Relaxed structures from a DFT study of an O vacancy near the interface of HfO2 on In-terminated InP(001)

They can include metastable forms and reference structures, such as a clean host or a free molecule. Learned potentials proposed many of the starting structures, and made any amorphous part.

A periodic cell (H2Hf40In48O90P40, charge +1, net moment 1 μB), relaxed in r2SCAN:
220
Lattice="11.8136 0 0 0 11.8136 0 -0.8021 0.7051 27.9106" pbc="T T T"
H 9.482 10.511 0.103
O 1.31 1.672 0.188
In 11.674 8.848 0.234
In 9.081 5.655 0.267
In 5.253 9.3 0.254
In 8.698 0.174 0.612
In 11.508 3.112 0.81
In 2.707 0.178 1.127
P 7.121 4.515 1.535
P 3.987 7.582 1.64
P 1.31 4.859 1.651
P 10.037 7.548 1.671
P 6.899 10.564 1.785
P 4.301 1.938 1.86
P 1.026 10.397 1.974
P 9.966 1.688 2.165
In 5.614 6.095 3.002
In 8.454 9.039 3.126
In 2.634 3.371 3.229
In 11.555 6.114 3.214
In 5.575 0.236 3.343
In 2.631 8.957 3.335
In 8.404 3.233 3.38
In 11.479 0.152 3.478
P 7.029 7.533 4.617
P 1.237 1.736 4.702
P 4.189 4.739 4.691
P 10.01 4.691 4.721
P 9.927 10.432 4.741
P 7.028 1.683 4.84
P 1.13 7.553 4.802
P 4.071 10.537 4.755
In 2.62 0.229 6.227
In 8.542 0.163 6.224
In 5.545 3.212 6.223
In 11.487 3.155 6.159
In 2.679 6.123 6.218
In 8.514 6.136 6.185
In 5.595 9.028 6.152
In 11.46 9.047 6.236
P 1.155 4.637 7.632
P 10.046 1.642 7.664
P 4.085 1.723 7.687
P 7.061 4.648 7.694
P 4.124 7.609 7.703
P 9.987 7.576 7.691
P 7.07 10.481 7.666
P 1.121 10.566 7.684
In 8.548 3.12 9.109
In 2.59 3.192 9.144
In 11.498 6.102 9.115
In 2.609 9.09 9.143
In 5.596 12.017 9.056
In 5.595 6.125 9.18
In 8.555 9.049 9.188
In 11.479 11.999 9.217
P 7.082 1.607 10.578
P 1.127 1.741 10.649
P 10.042 4.589 10.564
P 4.052 4.671 10.634
P 1.106 7.615 10.605
P 4.118 10.602 10.555
P 7.101 7.564 10.666
P 10.053 10.462 10.716
In 5.544 3.088 11.952
In 5.617 9.15 11.997
In 2.648 12.073 12.021
In -0.304 3.243 12.146
In 8.605 6.016 12.075
In 2.572 6.193 12.099
In 8.528 11.942 12.104
In 11.455 8.919 12.272
P 7.026 4.518 13.422
P 9.949 1.726 13.536
P 4.1 7.77 13.458
P 1.271 10.557 13.487
P 4.14 1.677 13.588
P 7.072 10.466 13.634
P 1.071 4.805 13.651
P 10.004 7.32 13.728
In 5.636 6.203 14.646
In 11.284 11.801 14.706
In 2.903 3.527 14.761
In 8.223 2.892 14.998
In 2.919 9.373 15.039
In 5.701 12.068 15.03
In 8.384 8.784 15.082
O 10.141 10.099 15.229
In -0.337 6.081 15.535
O 4.098 5.133 15.586
O 7.039 7.17 15.864
O 7.042 1.504 16.044
O 4.38 10.625 16.03
H 1.991 8.69 16.31
O 10.83 4.394 16.681
O 2.524 3.271 16.787
O -0.418 7.829 16.792
O -0.272 11.756 16.761
O 1.188 5.748 17.097
Hf 10.682 9.781 17.103
O 8.634 8.905 17.277
Hf 3.383 5.251 17.466
Hf 9.091 4.226 17.627
O 5.004 1.14 17.773
O 6.766 11.147 17.82
O 9.051 2.154 17.913
O 9.266 6.265 17.937
Hf 7.258 7.088 17.873
O 3.1 7.261 17.874
Hf 4.749 10.904 17.959
Hf 7.127 1.312 18.214
Hf 3.225 2.038 18.238
O 0.55 2.331 18.249
Hf 1.067 7.554 18.229
O 4.483 3.75 18.299
O 0.665 9.537 18.251
O 9.636 11.068 18.309
Hf 10.865 0.978 18.385
O 7.313 4.881 18.358
O 5.331 6.227 18.423
O 5.946 8.686 18.364
O 2.841 11.79 18.421
Hf 0.343 4.233 18.455
Hf 7.996 9.961 19.04
O 2.156 4.842 19.128
O 10.157 4.315 19.309
Hf 4.34 7.748 19.446
O 4.006 9.82 19.537
Hf 5.784 4.506 19.636
O 8.187 7.751 19.638
O 0.311 11.739 19.59
O 6.47 2.593 19.713
Hf 1.838 10.419 19.692
O -0.229 6.992 19.816
O 7.712 12.184 19.94
Hf 9.653 6.425 19.963
O 2.162 8.223 19.983
O 3.137 2.511 20.153
O 10.349 1.464 20.449
O 0.347 4.054 20.578
O 4.126 5.536 20.617
O 9.456 9.995 20.594
O 6.735 9.807 20.689
O 5.009 12.15 20.707
Hf 2.276 4.327 21.134
Hf 10.278 3.32 21.31
Hf 10.896 11.43 21.255
Hf 6.79 1.419 21.426
O 4.815 7.998 21.438
O 0.527 9.887 21.37
O 6.497 4.998 21.548
Hf 4.939 10.263 21.466
O 2.82 11.124 21.487
O 9.307 5.185 21.564
Hf 1.022 7.818 21.744
Hf 3.405 1.298 21.782
O 8.265 2.758 22.009
Hf 8.17 9.882 22.144
O 1.976 2.705 22.281
O 1.806 5.968 22.363
Hf 5.02 6.158 22.419
O 5.046 2.175 22.505
O 8.175 7.981 22.565
O 6.729 11.469 22.631
O 0.399 12.26 22.573
O 9.629 11.197 22.829
O -0.457 7.715 22.944
O -0.616 3.292 23.023
O 2.313 8.782 22.988
Hf 7.923 4.627 23.148
O 3.947 4.559 23.188
Hf 1.608 10.711 23.261
O 4.634 10.218 23.446
O 2.699 0.77 23.734
Hf 0.718 2.082 23.854
O 6.537 6.052 23.902
O 4.017 6.819 24.175
O 6.634 3.284 24.329
O 9.108 5.98 24.285
O 8.004 9.87 24.304
O -0.075 10.043 24.297
Hf 4.681 3.054 24.444
Hf 2.208 5.68 24.421
Hf 8.026 7.769 24.532
O 9.05 3.487 24.581
O 2.112 3.607 24.65
Hf 6.242 10.958 24.635
O 10.808 0.922 24.726
O 5.97 8.452 24.799
Hf 3.734 8.831 24.808
Hf 9.86 10.816 24.817
O 5.194 0.944 24.914
O 0.154 5.916 24.851
Hf -0.122 8.065 24.914
O 2.447 10.396 25.12
Hf 10.375 4.774 25.337
O 1.947 7.632 25.28
O 7.966 12.089 25.266
O 9.789 8.599 25.405
Hf 7.897 2.2 25.625
O -0.119 3.249 25.777
Hf 5.491 6.569 25.757
Hf 3.375 12.122 25.77
O 1.411 1.237 25.904
O 5.024 4.613 25.984
O 4.83 10.47 26.107
O 3.693 2.424 26.378
O 7.347 6.886 26.43
Hf -0.618 1.224 26.616
Hf 1.817 3.295 26.626
O 2.251 5.25 26.655
O 4.16 7.803 26.678
O 10.652 11.101 26.753
O 9.44 2.1 26.99
O 0.193 8.22 27.071
O 9.755 5.111 27.234
O 6.741 2.278 27.281
In 1.998 7.19 27.505
O 3.12 11.627 27.739
In 5.116 3.472 27.831

A periodic cell (H2Hf40In48O90P40, charge +2), relaxed in r2SCAN:
220
Lattice="11.8136 0 0 0 11.8136 0 -0.8021 0.7051 27.9106" pbc="T T T"
In 9.194 5.609 0.146
O 1.312 1.635 0.199
In 5.321 9.235 0.224
In 11.652 8.87 0.298
In 8.861 0.186 0.614
H 9.841 10.504 0.554
In 11.588 3.16 0.771
In 2.761 0.128 1.11
P 7.183 4.55 1.45
P 4.025 7.566 1.612
P 1.346 4.881 1.692
P 10.043 7.486 1.654
P 6.984 10.567 1.677
P 4.318 1.95 1.78
P 1.076 10.39 1.987
P 10.05 1.768 2.15
In 5.673 6.1 2.972
In 8.495 9.048 3.081
In 5.646 0.241 3.249
In 2.705 3.365 3.226
In 11.569 6.133 3.241
In 8.444 3.281 3.337
In 2.696 8.954 3.332
In 11.532 0.186 3.456
P 7.073 7.554 4.59
P 1.292 1.757 4.694
P 10.037 4.706 4.731
P 4.249 4.753 4.668
P 9.972 10.45 4.696
P 4.143 10.565 4.708
P 7.068 1.703 4.772
P 1.174 7.573 4.795
In 5.646 9.054 6.13
In 2.691 0.248 6.206
In 8.581 0.186 6.176
In 5.603 3.221 6.2
In 11.538 3.176 6.153
In 2.724 6.134 6.2
In 8.548 6.17 6.184
In 11.503 9.082 6.217
P 10.08 1.662 7.632
P 1.205 4.659 7.628
P 7.12 10.514 7.641
P 4.145 1.746 7.678
P 7.092 4.676 7.686
P 4.168 7.63 7.675
P 10.034 7.61 7.683
P 1.174 10.594 7.663
In 5.657 0.229 9.054
In 8.595 3.148 9.084
In 2.658 3.225 9.14
In 11.542 6.127 9.109
In 2.657 9.108 9.12
In 5.616 6.152 9.178
In 8.596 9.084 9.173
In 11.524 12.036 9.189
P 4.171 10.613 10.535
P 7.136 1.653 10.575
P 1.176 1.778 10.627
P 10.072 4.617 10.559
P 1.164 7.633 10.599
P 7.126 7.606 10.649
P 4.09 4.704 10.672
P 10.089 10.514 10.696
In 5.625 3.14 11.975
In 8.606 6.045 12.049
In 5.645 9.171 12.015
In 2.708 12.104 11.977
In -0.25 3.281 12.126
In 8.575 11.99 12.103
In 2.599 6.234 12.151
In -0.294 8.983 12.222
P 1.35 10.584 13.446
P 10.063 1.722 13.545
P 7.085 4.565 13.487
P 4.173 7.771 13.511
P 4.213 1.679 13.555
P 10.012 7.408 13.642
P 7.076 10.557 13.632
P 1.041 4.846 13.708
In 2.922 3.493 14.651
In -0.412 11.796 14.726
In 5.669 6.197 14.772
In 8.402 2.975 14.946
In 8.406 8.866 14.988
In 2.93 9.375 15.041
In 5.753 12.147 15.115
O 10.288 10.056 15.207
In 11.168 6.034 15.516
O 4.035 5.146 15.604
O 7.118 7.201 15.913
O 7.081 1.709 15.98
O 4.353 10.68 16.027
O 9.647 4.526 16.083
H 1.935 8.69 16.264
O 2.423 3.177 16.682
O -0.208 11.771 16.785
O 11.146 7.676 16.973
Hf 10.68 9.759 17.102
O 0.711 5.49 17.23
O 8.577 9.086 17.157
Hf 3.023 5.097 17.331
O 4.878 1.228 17.683
O 6.705 11.348 17.711
O 9.083 2.129 17.84
O 2.952 7.084 17.829
O 6.962 3.83 17.913
Hf 8.873 4.229 17.875
Hf 7.262 7.5 17.908
Hf 4.72 10.916 17.949
Hf 6.973 1.625 18.145
Hf 3.067 1.977 18.228
O 5.732 8.852 18.218
O 9.686 11.132 18.239
O 0.683 2.266 18.324
O 4.203 3.905 18.348
O 0.627 9.386 18.259
Hf 10.855 1.006 18.371
Hf 0.849 7.371 18.395
O 2.792 11.752 18.45
O 5.691 6.349 18.618
Hf 0.332 4.106 18.816
O 8.485 5.985 18.84
Hf 7.993 10.344 19.004
O 10.228 4.043 19.305
O 1.986 5.111 19.303
Hf 4.243 7.682 19.346
O 8.279 8.304 19.516
O 3.881 9.75 19.506
Hf 5.717 4.503 19.562
O 0.277 11.679 19.572
Hf 1.769 10.334 19.688
O 7.67 0.54 19.821
O 6.149 2.566 19.865
O -0.475 7.088 20.037
O 2.079 8.101 20.003
O 3.027 2.492 20.145
O 10.405 1.503 20.489
O 4.114 5.525 20.584
Hf 9.35 6.92 20.592
O 9.462 10.283 20.576
O 6.708 9.962 20.681
O 4.97 12.08 20.729
O 0.382 3.983 20.816
Hf 2.37 4.363 21.272
O 4.825 7.962 21.321
Hf 10.965 11.513 21.306
Hf 6.72 1.407 21.435
Hf 10.269 3.334 21.399
O 0.51 9.868 21.406
Hf 4.837 10.167 21.405
O 6.487 4.998 21.477
O 2.784 11.061 21.49
O 9.278 5.159 21.603
Hf 3.352 1.246 21.757
Hf 0.965 7.792 21.799
O 8.245 2.735 21.994
Hf 8.203 9.977 22.075
O 8.466 7.923 22.25
O 2.021 2.709 22.372
O 1.8 5.976 22.441
Hf 5.026 6.154 22.365
O 4.977 2.124 22.509
O 0.492 12.292 22.615
O 6.855 11.55 22.694
O 9.673 11.228 22.859
O -0.523 7.671 22.989
O 2.292 8.742 23.037
O 3.922 4.555 23.086
O -0.658 3.35 23.194
Hf 7.856 4.519 23.157
Hf 1.634 10.681 23.305
O 4.67 10.152 23.396
O 2.788 0.743 23.762
O 6.58 6.076 23.802
Hf 0.762 2.084 23.926
O 8.078 9.749 24.135
O 9.132 5.881 24.184
O 4.063 6.814 24.157
O 6.554 3.253 24.287
O -0.042 9.988 24.314
Hf 4.594 3.003 24.399
Hf 8.111 7.675 24.427
Hf 2.249 5.678 24.51
O 8.94 3.393 24.632
Hf 6.303 10.847 24.601
O 10.867 0.872 24.736
O 2.201 3.595 24.706
O 6.082 8.441 24.716
Hf 3.759 8.807 24.842
Hf 9.888 10.758 24.818
O 5.324 0.899 24.948
O 0.196 5.892 24.859
Hf -0.092 8.024 24.976
O 2.483 10.372 25.142
Hf 10.428 4.632 25.183
O 1.999 7.604 25.389
O 9.788 8.522 25.373
O 7.997 11.883 25.375
Hf 7.768 2.049 25.58
Hf 5.559 6.565 25.714
O -0.061 3.189 25.803
Hf 3.464 12.086 25.779
O 1.463 1.202 25.922
O 4.977 4.631 25.904
O 4.867 10.408 26.062
O 7.469 6.851 26.293
O 3.751 2.375 26.36
Hf -0.613 1.169 26.634
Hf 1.873 3.229 26.691
O 2.233 5.204 26.718
O 4.319 7.811 26.655
O 10.692 11.037 26.729
O 9.374 1.922 26.926
O 9.845 5.039 27.112
O 0.134 8.195 27.102
O 6.762 2.268 27.278
In 1.868 7.101 27.637
O 3.2 11.589 27.735
In 5.163 3.505 27.784

A periodic cell (H2Hf40In48O90P40), relaxed in r2SCAN:
220
Lattice="11.8136 0 0 0 11.8136 0 -0.8021 0.7051 27.9106" pbc="T T T"
H 9.463 10.516 0.077
O 1.318 1.664 0.191
In 11.671 8.841 0.232
In 5.245 9.262 0.228
In 9.083 5.65 0.266
In 8.672 0.16 0.618
In 11.478 3.08 0.784
In 2.71 0.162 1.119
P 7.108 4.515 1.525
P 1.275 4.835 1.641
P 3.968 7.572 1.643
P 10.026 7.548 1.669
P 6.875 10.542 1.777
P 4.291 1.934 1.852
P 1.016 10.395 1.969
P 9.939 1.675 2.167
In 5.591 6.082 3.003
In 8.432 9.029 3.126
In 2.606 3.356 3.218
In 11.534 6.097 3.21
In 5.556 0.224 3.335
In 2.607 8.947 3.335
In 8.376 3.225 3.375
In 11.459 0.142 3.474
P 7.002 7.524 4.612
P 1.208 1.729 4.697
P 4.157 4.727 4.682
P 9.973 4.688 4.713
P 9.903 10.425 4.737
P 4.044 10.532 4.747
P 6.998 1.678 4.833
P 1.101 7.545 4.794
In 11.445 3.146 6.149
In 5.564 9.021 6.146
In 2.588 0.219 6.224
In 8.514 0.16 6.221
In 5.509 3.202 6.223
In 2.647 6.114 6.213
In 8.481 6.13 6.19
In 11.43 9.036 6.236
P 1.101 4.639 7.609
P 7.036 10.478 7.649
P 10.014 1.636 7.661
P 4.04 1.721 7.681
P 7.022 4.643 7.689
P 4.086 7.608 7.691
P 9.951 7.575 7.69
P 1.086 10.56 7.678
In 5.558 12.01 9.045
In 8.514 3.118 9.112
In 2.517 3.186 9.127
In 11.46 6.098 9.122
In 2.569 9.082 9.147
In 5.549 6.121 9.178
In 8.52 9.059 9.188
In 11.444 11.989 9.226
P 4.075 10.602 10.544
P 7.038 1.6 10.554
P 10.012 4.584 10.563
P 3.959 4.684 10.591
P 1.058 7.621 10.61
P 7.064 7.568 10.642
P 1.078 1.74 10.655
P 10.012 10.465 10.723
In 5.467 3.098 11.879
In 5.577 9.144 11.983
In 2.605 12.069 12.025
In 8.549 6.006 12.065
In 2.516 6.195 12.114
In 8.514 11.989 12.118
In 11.43 3.207 12.183
In 11.409 8.92 12.296
P 6.932 4.508 13.311
P 4.055 7.783 13.457
P 1.211 10.579 13.505
P 4.117 1.679 13.56
P 9.816 1.8 13.594
P 7.053 10.453 13.594
P 1.025 4.79 13.664
P 9.973 7.286 13.731
In 5.632 6.204 14.599
In 11.2 11.866 14.686
In 2.89 3.531 14.751
In 2.899 9.415 15.034
In 5.713 12.076 14.984
In 8.37 8.785 15.057
In 8.104 3.13 15.157
O 10.123 10.116 15.203
O 4.093 5.138 15.559
In -0.372 6.051 15.588
O 7.017 7.173 15.846
O 7.028 1.451 16.047
O 4.373 10.667 16.02
H 2.071 8.751 16.38
O 10.906 4.314 16.745
O -0.363 7.857 16.749
O -0.28 11.773 16.742
O 2.545 3.288 16.787
O 1.201 5.753 17.133
Hf 10.691 9.791 17.07
O 8.645 8.914 17.243
Hf 3.434 5.244 17.456
Hf 9.126 4.217 17.614
O 4.997 1.16 17.806
O 9.354 6.262 17.8
Hf 7.318 7.082 17.849
O 3.128 7.249 17.896
O 6.746 11.124 17.856
O 9.086 2.135 17.974
Hf 4.72 10.958 17.951
Hf 7.152 1.296 18.182
Hf 1.085 7.561 18.226
Hf 3.224 2.073 18.264
O 0.634 2.292 18.305
O 4.548 3.744 18.275
O 5.377 6.17 18.348
O 0.664 9.545 18.254
O 9.656 11.059 18.309
Hf 10.886 0.982 18.385
O 6.025 8.615 18.417
Hf 0.399 4.208 18.477
O 2.835 11.817 18.454
O 7.528 5.029 18.711
Hf 8.02 9.948 19.041
O 2.231 4.778 19.129
O 10.232 4.302 19.328
Hf 4.403 7.711 19.428
O 4.032 9.799 19.508
O 8.298 7.772 19.591
O 0.311 11.722 19.6
O 6.51 2.593 19.689
Hf 5.827 4.507 19.653
Hf 1.843 10.411 19.695
O -0.217 6.964 19.795
Hf 9.665 6.358 19.893
O 7.738 12.175 19.94
O 2.165 8.23 19.986
O 3.228 2.537 20.188
O 10.381 1.471 20.471
O 0.408 4.054 20.612
O 4.179 5.601 20.588
O 9.471 10.016 20.61
O 6.761 9.8 20.698
O 5.036 12.14 20.71
Hf 2.328 4.32 21.148
Hf 10.311 3.334 21.308
Hf 10.907 11.436 21.262
Hf 6.827 1.416 21.4
O 4.839 8.011 21.44
O 0.544 9.888 21.389
Hf 4.951 10.243 21.446
O 2.84 11.116 21.485
O 6.487 4.964 21.592
O 9.323 5.188 21.566
Hf 1.036 7.816 21.738
Hf 3.444 1.286 21.789
O 8.29 2.76 22.012
Hf 8.186 9.89 22.151
O 2.007 2.69 22.287
O 1.832 5.977 22.366
Hf 5.041 6.172 22.427
O 5.077 2.166 22.517
O 8.162 7.988 22.572
O 6.765 11.483 22.636
O 0.418 12.261 22.585
O 9.648 11.198 22.848
O -0.439 7.719 22.95
O -0.587 3.311 23.037
O 2.332 8.776 22.992
O 3.954 4.558 23.149
Hf 7.942 4.623 23.139
Hf 1.625 10.71 23.258
O 4.657 10.224 23.434
O 2.726 0.76 23.739
Hf 0.738 2.086 23.851
O 6.552 6.056 23.914
O 4.026 6.81 24.184
O 6.65 3.291 24.346
O 9.123 5.984 24.288
O 8.012 9.873 24.321
O -0.056 10.049 24.311
Hf 4.698 3.054 24.432
Hf 2.216 5.682 24.416
Hf 8.033 7.77 24.531
O 9.07 3.485 24.577
Hf 6.259 10.979 24.623
O 10.818 0.928 24.73
O 2.14 3.611 24.655
O 5.971 8.443 24.792
Hf 3.753 8.835 24.794
Hf 9.87 10.816 24.824
O 5.209 0.956 24.919
O 0.172 5.918 24.852
Hf -0.108 8.071 24.91
O 2.466 10.392 25.119
Hf 10.39 4.775 25.327
O 1.962 7.632 25.288
O 7.983 12.102 25.271
O 9.802 8.601 25.404
Hf 7.918 2.21 25.632
O -0.098 3.257 25.784
Hf 5.5 6.574 25.762
Hf 3.39 12.122 25.768
O 1.425 1.238 25.904
O 5.021 4.619 25.975
O 4.849 10.478 26.096
O 3.706 2.421 26.383
O 7.352 6.897 26.436
Hf -0.603 1.223 26.614
Hf 1.83 3.295 26.633
O 2.26 5.249 26.669
O 4.176 7.827 26.687
O 10.656 11.105 26.763
O 9.467 2.124 27.001
O 0.194 8.217 27.075
O 9.749 5.11 27.22
O 6.753 2.284 27.285
In 1.997 7.188 27.503
O 3.12 11.606 27.734
In 5.117 3.472 27.821

A periodic cell (H2Hf40In48O90P40, charge +2), relaxed in HSE06:
220
Lattice="11.8136 0 0 0 11.8136 0 -0.8021 0.7051 27.9106" pbc="T T T"
In 6.103 2.804 0.121
O 1.501 1.441 0.175
In 8.999 5.772 0.294
In 5.233 9.38 0.261
In 11.616 9.022 0.433
In 11.597 3.18 0.625
H 9.944 10.5 0.718
In 8.864 0.168 0.791
In 2.825 0.167 1.201
P 1.415 4.83 1.62
P 7.206 4.567 1.666
P 10.08 7.527 1.744
P 4.073 7.612 1.659
P 6.995 10.534 1.742
P 4.44 1.908 1.899
P 1.141 10.423 2.095
P 10.135 1.823 2.162
In 5.664 6.128 3.076
In 2.738 3.352 3.224
In 11.641 6.083 3.208
In 8.521 9.028 3.164
In 5.719 0.218 3.36
In 8.537 3.266 3.441
In 2.718 8.933 3.396
In 11.558 0.217 3.499
P 1.33 1.763 4.723
P 4.238 4.736 4.708
P 7.092 7.551 4.659
P 9.989 10.475 4.726
P 7.137 1.69 4.846
P 10.114 4.715 4.767
P 1.189 7.526 4.807
P 4.175 10.541 4.751
In 2.702 0.219 6.22
In 5.613 3.196 6.219
In 11.565 3.159 6.186
In 2.716 6.098 6.242
In 8.574 6.137 6.208
In 5.65 9.031 6.185
In 11.508 9.052 6.207
In 8.606 0.158 6.255
P 10.108 1.648 7.664
P 4.142 1.717 7.681
P 1.194 4.638 7.666
P 7.102 4.648 7.69
P 4.159 7.603 7.692
P 10.045 7.588 7.679
P 7.121 10.481 7.68
P 1.186 10.55 7.653
In 8.592 3.118 9.097
In 2.624 3.163 9.138
In 11.525 6.111 9.128
In 2.633 9.056 9.139
In 5.62 11.994 9.059
In 5.608 6.114 9.17
In 8.586 9.016 9.178
In 11.539 11.985 9.181
P 7.107 1.605 10.535
P 4.138 10.559 10.547
P 1.164 1.711 10.639
P 10.054 4.607 10.558
P 4.024 4.692 10.611
P 7.112 7.547 10.648
P 1.141 7.597 10.633
P 10.12 10.426 10.65
In 5.538 3.109 11.848
In 5.605 9.087 12
In 8.562 11.88 11.983
In 2.656 12.01 12.004
In -0.277 3.247 12.1
In 8.582 5.998 12.079
In 2.53 6.137 12.167
In -0.33 8.924 12.259
P 9.96 1.673 13.364
P 6.966 4.501 13.355
P 4.177 1.662 13.466
P 4.106 7.7 13.506
P 1.277 10.54 13.546
P 7.11 10.451 13.543
P 0.999 4.75 13.732
P 9.98 7.369 13.679
In 2.882 3.399 14.69
In 5.637 6.119 14.72
In 11.281 11.881 14.668
In 8.216 2.824 14.758
In 5.812 12.141 14.867
In 3.018 9.423 15.005
In 8.4 8.828 15.055
O 10.09 10.244 15.219
O 4.048 5.008 15.573
In 11.248 6.144 15.564
O 9.267 4.194 15.784
O 7.047 7.17 15.879
O 4.527 10.704 15.852
O 7.082 1.555 15.986
O -0.135 8.099 16.498
O 2.563 2.971 16.741
H 2.582 8.988 16.669
O -0.317 11.947 16.738
O 1.173 5.785 17.019
Hf 10.739 9.901 17.051
O 8.761 8.924 17.25
Hf 3.099 5.022 17.363
O 10.441 5.727 17.431
Hf 9.218 4.144 17.713
O 5.149 1.077 17.754
Hf 4.889 10.818 17.786
O 6.901 11.097 17.757
O 8.952 2.086 17.916
O 3.291 6.967 17.935
Hf 7.238 7.127 17.894
Hf 1.291 7.736 17.931
O 11.246 3.134 18.04
O 5.864 8.738 18.1
Hf 7.168 1.253 18.201
Hf 3.45 1.994 18.234
O 7.437 5.005 18.184
O 0.648 9.673 18.247
O 2.948 11.785 18.243
O 4.531 3.85 18.298
Hf 10.837 1.19 18.354
O 9.745 11.122 18.425
Hf 0.031 4.941 18.808
Hf 8.118 9.959 19.009
O 2.034 4.503 19.054
O 5.723 6.445 19.072
Hf 4.387 7.9 19.392
O 0.356 6.871 19.488
O 8.389 7.686 19.466
O 4.161 9.955 19.505
Hf 1.888 10.59 19.573
O 0.429 12.018 19.558
O 6.551 2.583 19.716
Hf 5.867 4.522 19.681
O 9.828 4.86 19.721
O 2.298 8.429 19.805
O 7.688 12.095 19.98
O 3.066 2.343 20.142
O 10.277 1.517 20.426
O 6.745 9.661 20.626
O 9.47 9.889 20.604
O 0.201 4.131 20.723
O 4.107 5.075 20.778
O 5.012 12.182 20.779
Hf 9.389 6.76 21.031
Hf 2.197 4.199 21.057
Hf 10.851 11.434 21.092
O 0.516 9.898 21.2
Hf 10.146 3.381 21.341
Hf 6.777 1.394 21.42
Hf 1.064 7.791 21.389
O 4.695 7.869 21.404
O 2.825 11.091 21.444
Hf 4.967 10.285 21.454
O 6.496 5.006 21.633
Hf 3.419 1.266 21.826
O 11.003 7.449 21.808
O 8.158 2.72 22.114
O 9.258 5.103 22.124
Hf 8.15 9.87 22.102
O 1.864 5.974 22.246
O 1.97 2.663 22.306
Hf 4.862 6.041 22.428
O 8.281 7.845 22.45
O 0.294 12.151 22.51
O 5.04 2.193 22.564
O 6.643 11.33 22.599
O 9.569 11.235 22.726
O 11.044 3.148 23.049
O 2.087 8.658 22.95
Hf 1.533 10.602 23.13
Hf 7.771 4.505 23.358
O 4.51 10.136 23.41
O 3.846 4.517 23.553
O 2.605 0.661 23.666
Hf 0.63 1.969 23.723
O 6.386 6.029 23.949
O -0.226 9.892 24.144
O 3.938 6.853 24.169
O 8.02 9.789 24.172
Hf 2.054 5.744 24.374
Hf 4.711 2.967 24.537
O 6.642 3.146 24.509
O 8.866 5.954 24.486
O 1.458 3.775 24.615
Hf 7.935 7.743 24.613
Hf 6.159 10.793 24.622
Hf 9.807 10.844 24.736
O 10.662 0.932 24.771
O 9.028 3.472 24.804
O -0.063 6.205 24.754
O 5.96 8.539 24.794
O 5.108 0.799 24.901
Hf 3.634 8.807 24.85
O 2.279 10.349 25.059
Hf -0.104 8.213 25.3
O 7.877 11.915 25.316
Hf 10.289 4.889 25.41
O 1.9 7.632 25.375
O 9.703 8.505 25.446
O 1.227 1.338 25.69
Hf 7.921 2.043 25.733
Hf 3.266 12.076 25.679
Hf 5.377 6.476 25.767
O 3.502 2.398 26.136
O 4.673 10.392 26.071
O 5.103 4.549 26.213
O -0.412 3.46 26.418
Hf 1.7 3.316 26.547
O 2.242 5.265 26.542
O 7.195 6.985 26.471
Hf -0.609 1.13 26.673
O 4.111 7.75 26.672
O 10.725 10.986 26.658
O 9.378 1.794 27.118
O 9.664 5.298 27.275
O 0.224 8.351 27.258
O 6.762 2.189 27.359
In 2.041 7.117 27.623
O 3.061 11.644 27.663
